α-Al2O3 (R-3c), Y on Al's site next to Zn on Al's site, charge +2, spin 3/2, about C1 symmetry, nucleus: O with 3 Al at 1.91 to 2.13 Å, with the most spin
functional: HSE
remark: the ground state is unsure
¹⁷O hyperfine coupling (A$_{xx}$ + A$_{yy}$ + A$_{zz}$)/3: -16.7 MHz
anisotropic part b of the ¹⁷O hyperfine interaction (A∥ = a$_{iso}$ + 2b): -38.0 MHz
¹⁷O quadrupolar coupling constant C$_Q$: -12.0 MHz
electric field gradient asymmetry parameter: 0.29
net unpaired spin inside the atomic Voronoi polyhedron: 0.730 electrons
s contribution to the site's PAW-sphere spin magnetisation: 0.012 electrons

MgO (Fm-3m), Zr on Mg's site, charge +1, spin 1/2, about D4h symmetry, nucleus: O with 5 Mg at 2.06 to 2.14 Å and 1 Zr at 2.18 Å, 2.18 Å from the atom with the most spin, mean of 4 alike
functional: r2SCAN on HSE06 geometries
remark: in a test radical the isotropic part was over 25% off the all-electron value
¹⁷O hyperfine coupling (A$_{xx}$ + A$_{yy}$ + A$_{zz}$)/3: -6.32 MHz
anisotropic part b of the ¹⁷O hyperfine interaction (A∥ = a$_{iso}$ + 2b): -6.84 MHz

m-ZrO$_2$, Zr-site Au, charge -2, spin 1/2, about C1 symmetry, nucleus: O with 3 Zr at 2.15 to 2.22 Å and 1 Au at 2.22 Å, 2.22 Å from the atom with the most spin
functional: DD-PBE0 on HSE06 geometries
¹⁷O hyperfine coupling (A$_{xx}$ + A$_{yy}$ + A$_{zz}$)/3: -69.9 MHz
anisotropic part b of the ¹⁷O hyperfine interaction (A∥ = a$_{iso}$ + 2b): -20.9 MHz
¹⁷O quadrupolar coupling constant C$_Q$: -2.74 MHz
net unpaired spin inside the atomic Voronoi polyhedron: 0.126 electrons

monoclinic HfO$_2$, pair made of H in an interstitial position and Hf-site Nb, charge -1, spin 1/2, about C1 symmetry, nucleus: O with 3 Hf at 2.14 to 2.19 Å, 1 Nb at 2.25 Å and 1 H at 2.26 Å, 2.25 Å from the atom with the most spin
functional: r2SCAN on HSE06 geometries
remark: in a test radical the isotropic part was over 25% off the all-electron value
¹⁷O hyperfine coupling (A$_{xx}$ + A$_{yy}$ + A$_{zz}$)/3: 0.23 MHz
anisotropic part b of the ¹⁷O hyperfine interaction (A∥ = a$_{iso}$ + 2b): -2.06 MHz

rutile GeO2 (P42/mnm), Mn on Ge's site, charge -1, spin 2, about D2h symmetry, nucleus: O with 3 Ge at 1.86 to 1.93 Å, 3.45 Å from the atom with the most spin, mean of 4 alike
functional: PBEsol on HSE06 geometries
¹⁷O hyperfine coupling (A$_{xx}$ + A$_{yy}$ + A$_{zz}$)/3: -2.28 MHz
anisotropic part b of the ¹⁷O hyperfine interaction (A∥ = a$_{iso}$ + 2b): -0.26 MHz
¹⁷O quadrupolar coupling constant C$_Q$: 7.73 MHz
net unpaired spin inside the atomic Voronoi polyhedron: 0.005 electrons

beta-Ga2O3 (C2/m), vacancy of Ga, charge +1, spin 1, on the Ga site with 4 O at a mean 1.84 Å, about C1 symmetry, nucleus: O with 1 O at 1.31 Å and 1 Ga at 2.17 Å, 6.62 Å from the atom with the most spin
functional: DD-PBE0 on HSE06 geometries
remark: a lower, rearranged state exists; the state is in doubt
¹⁷O hyperfine coupling (A$_{xx}$ + A$_{yy}$ + A$_{zz}$)/3: -26.6 MHz
anisotropic part b of the ¹⁷O hyperfine interaction (A∥ = a$_{iso}$ + 2b): -50.5 MHz
¹⁷O quadrupolar coupling constant C$_Q$: 16.0 MHz
net unpaired spin inside the atomic Voronoi polyhedron: 0.584 electrons